| formula | space group | theory | transverse sound velocity vt of the polycrystalline aggregate [km s⁻¹] | Debye temperature from elastic constants [K] |
|---|---|---|---|---|
| Na3Li3H4At2 | C222 | PET-MAD-S 1.6 (machine-learned potential) | 1.711 | 216.4 |
| Ba3SrSn8 | Pmn21 | DFT-r2SCAN | 1.700 | 169.7 |
| Ag2BeIBr3 | Cm | DFT-PBEsol | 1.058 | 114.9 |
| GaRuZn | Pmmm | DFT-HSE06 | 2.777 | 361.1 |
| Ge4Sn2S4TeSe | Cm | PET-OMAD-S (machine-learned potential) | 2.071 | 243.1 |
| Ga3In2P3TeSe2 | Pmm2 | MACE-MPA-0 (machine-learned potential) | 2.229 | 250.1 |
| PtPd2Te3Se3 | R3 | rev-vdW-DF2 | 1.840 | 215.1 |
| CrReB2 | Amm2 | HISS | 4.297 | 685.8 |
| SrAgAuAl3 | P63/mmc | PET-OMAD-S (machine-learned potential) | 2.552 | 313.7 |
| NbFe4 | I4/mmm | DFT-PBEsol | 2.920 | 423.7 |
| Y2ScGaN4 | Pmmm | DFT-PBEsol | 4.366 | 619.8 |
| ScBS3 | C2/m | DFT-PBEsol | 3.880 | 510.3 |